Calculated properties

Calculations on D019 WIr3 (geometry optimized at the r²SCAN level) with LAK yield a ballistic conductance per area (across the (0001) plane) of 0.713 ×10¹⁵ S/m², a ballistic conductance per area (across the (10-10) plane) of 0.617 ×10¹⁵ S/m², a ballistic conductance per area (across the (11-20) plane) of 0.611 ×10¹⁵ S/m² and a ballistic conductance per area (across the (10-11) plane) of 0.749 ×10¹⁵ S/m².
With transition-state theory on rev-vdW-DF2//r²SCAN+rVV10 (no better than guessing on published processes), we obtain for the initial uptake of tetrakis(dimethylamido)hafnium with no inhibitor on Ru(0001), with a quarter layer of O in hcp hollows (2×2) versus amorphous HfO2 with 6.7 OH per nm² (p_precursor = 10 Pa) (remark: this method missed its lab check on sticking probabilities; first steps on ideal surfaces, not a film's selectivity; one patch of a glass that a learned potential made; this approach missed its lab check on selectivity; uptake on O-covered Ru may be too high) a log10 of the uptake rate on O-covered Ru over that on HfO2 (150 °C) of 0.0, a log10 of the uptake rate on O-covered Ru over that on HfO2 (250 °C) of 0.0 and a log10 of the uptake rate on O-covered Ru over that on HfO2 (350 °C) of 0.2.
With scalar-relativistic r²SCAN, we obtain for the Zr–La pair (neutral atoms, isolated) (lowest of the calculated electronic states) an energy of the next electron configuration found above the lowest (0.45 Å apart) of 0.72 eV, an energy of the next electron configuration found above the lowest (0.5 Å apart) of 0.01 eV, an energy of the next electron configuration found above the lowest (0.6 Å apart) of 0.69 eV, an energy of the next electron configuration found above the lowest (0.7 Å apart) of 0.02 eV, an energy of the next electron configuration found above the lowest (0.8 Å apart) of 0.78 eV and an energy of the next electron configuration found above the lowest (1.1 Å apart) of 0.18 eV.
With rev-vdW-DF2, we obtain for the band of the bend of OH bonded to three Y (the lower in wavenumber of 2 such; 6 modes per cell) on hydroxylated (111) surface of bixbyite Y2O3 with a bridging OH density of 3.1 nm⁻² (cell area 1.9 nm²) (remark: such values missed their lab check in r2SCAN+rVV10) a harmonic wavenumber (intensity-weighted mean) of 497 cm-1.
Calculations on a free-standing 0.75 nm thick (110) film of CoSi2 (Fm-3m) (4 atomic layers, with 5 H atoms/nm² adsorbed in an ordered layer on the top face) with DFT-r2SCAN yield a height of H above the film's highest atom of 0.92 Å, a shortest distance from adsorbed H to Co of 1.62 Å and a shortest distance from adsorbed H to Si of 1.67 Å.
Calculations on one Kr atom in amorphous Si3N4 (at one cell's bottleneck, in a ring of 5 Si and 5 N atoms, centred 1.04 Å from the nearest atom of the undisturbed glass, closest contact Kr to Si 2.20 Å, at the transition state) with r²SCAN+rVV10 (remark: a learned potential made the glass; bonds of the glass change) yield a Bader charge of Kr of -0.07 e, a largest displacement of an atom of the glass of 1.56 Å, a strain energy of the glass of 3.06 eV and a strain energy that stays once the gas is removed of 0.40 eV.
Calculations on the band of the antisymmetric Si-H stretch of SiH3 bonded to Si (one mode per cell) at the reacting site after the step SiH4(g) → SiH3* + H* (at an atom of a step's edge and the lower terrace's nearest (bare Si and bare C); with very narrow terraces) on otherwise H-covered 4H-SiC(000-1) with bilayer steps (cell area 2.6 nm²) with r²SCAN+rVV10 (remark: the product may have lower forms) yield a harmonic wavenumber of 2199 cm-1, an anharmonic wavenumber (Morse estimate) of 2121 cm-1 and a harmonic wavenumber with D in place of H of 1588 cm-1.
With CCSD(T)-corrected RPA+rSE//r²SCAN+rVV10, we obtain for CH4 adsorbed on Si(100)-(2×1), with one Cl on each dimer atom (coverage 0.85 per nm², intact) (remark: not checked against measurements) an adsorption energy (negative if bound) of -0.11 eV.
With r²SCAN+rVV10, we obtain for aminated monoclinic HfO2(001), with 3.8 bridging NH2 and 3.8 bridging OH per nm², after replacing 0.9 NH2 per nm² by Br (1.05 nm² surface cell) (remark: a rebuilt layer, which a real surface needn't reach; from a provisional projection; the starting surface has a lower form) a mean Br-Hf ICOHP (added Br bonded to 1 Hf) of -3.27 eV and a mean Br-Hf bond order ICOBI (added Br bonded to 1 Hf) of 0.58.
Calculations on interstitial H next to interstitial H in HfSiO4 (I41/amd) (charge 0, C2 symmetry) with PBEsol at r²SCAN's lattice yield a bond length H-H (at the defect) of 0.759 Å.
With RPBE//rev-vdW-DF2, we obtain for the elementary step CH3CH(CH2)OH* + * → CH3C(CH2)OH* + H* on Ni(111) (remark: not checked against measurements) a reaction energy (each species adsorbed separately) of -0.11 eV.
Calculations on monoclinic (P21/c) HfO2 with Er on 12.5% of the cation sites and compensating vacancies on 3.12% of the O sites (stress-free, one quasi-random Hf28Er4O62 cell) with r²SCAN+rVV10 (remark: not checked against measurements) yield a shortest edge of the pseudocubic cell of 5.138 Å, a middle edge of the pseudocubic cell of 5.195 Å and a longest edge of the pseudocubic cell of 5.295 Å.
With transition-state theory on optB88-vdW//r²SCAN+rVV10 (no better than guessing on published processes), we obtain for the initial uptake of (1,3-cyclohexadiene)(p-cymene)ruthenium with no inhibitor on clean Ru(0001) vs. AlN(0001) with 75% of the surface Al atoms terminated by NH2 and 25% by NH3 (p_precursor = 10 Pa) (remark: r2SCAN+rVV10 missed its lab check on sticking probabilities; first steps on ideal surfaces, not a film's selectivity; the limits are for a further step that takes 1 s or no time; this approach missed its lab check on selectivity; uptake on AlN is rough; uptake on Ru(0001) may be too high) a lower limit of log10 of the uptake rate on Ru(0001) over that on AlN (150 °C) of 18.7, a lower limit of log10 of the uptake rate on Ru(0001) over that on AlN (250 °C) of 16.3, a lower limit of log10 of the uptake rate on Ru(0001) over that on AlN (350 °C) of 14.6, a upper limit of log10 of the uptake rate on Ru(0001) over that on AlN (150 °C) of 22.2, a upper limit of log10 of the uptake rate on Ru(0001) over that on AlN (250 °C) of 21.6 and a upper limit of log10 of the uptake rate on Ru(0001) over that on AlN (350 °C) of 19.6.
With DFT-r2SCAN, we obtain for a Zn atom (bonded to 4 O; 3.07 Å from the defect) at an O vacancy holding one H (charge -1; as H on metal; the missing O was bonded to 2 In, 1 Ga and 1 Zn; nearest metals Zn at 1.6 Å, Ga at 2.2 Å, In at 2.4 Å, Ga at 3.1 Å and In at 3.3 Å) in amorphous InGaZnO4 (a-InGaZnO4) (remark: such values missed their lab check; a learned potential made the glass; metals trap two of the electrons, and in HSE06 such forms are almost never as stable as charge +1; the sign means little, as η is near 1) a quadrupole coupling C_Q of ⁶⁷Zn of -20.0 MHz and a field-gradient asymmetry η of 0.93.
Calculations on Sr3Tl5 (#63) (geometry optimized at the r²SCAN level, axis convention b < a < c) with LAK yield a mean Fermi velocity of 4.71 ×10⁵ m/s.
Calculations on interstitial C in beta-Ga2O3 (C2/m) (net spin 1 μB at charge +3 and 0 μB at charge +2, in a metastable form at charge +2) with DFT-r2SCAN (remark: one charge is never the lowest (negative U); one vibration describes it poorly; from an extrapolated curve; such barriers missed their lab check, and real ones can be far lower) yield a classical capture barrier from the configuration-coordinate curves (electron capture at charge +3) of 0.01 eV and a Marcus capture barrier (electron capture at charge +3) of 0.01 eV.